{"compound": "CdCs2I6Sn", "space_group": "No. 225", "method": "GGA-PBEsol", "average electron effective mass [m_0]": 0.18}
{"compound": "MgSSe7Zn7", "space_group": "No. 156", "method": "EV93", "average electron effective mass [m_0]": 0.17}
{"compound": "Cs2Na3LiAsP", "space_group": "Pm", "method": "SG4", "average electron effective mass [m_0]": 0.12}
{"compound": "Cs2SiH6", "space_group": "Fm-3m", "method": "DFT-LDA", "average electron effective mass [m_0]": 0.41}
{"compound": "F3GaK", "space_group": "No. 2", "method": "r²SCAN", "average electron effective mass [m_0]": 0.96}
{"compound": "AgS2Y", "space_group": "No. 113", "method": "GGA-PBEsol", "average electron effective mass [m_0]": 0.46}
{"compound": "Cs2Pb2BrCl5", "space_group": "Cm", "method": "r²SCAN", "average electron effective mass [m_0]": 0.81}
{"compound": "SSe3Sn2Zn2", "space_group": "No. 160", "method": "r2SCAN+rVV10", "remark": "doubtful: the gap is so narrow that the bands may be inverted", "average electron effective mass [m_0]": 0.57}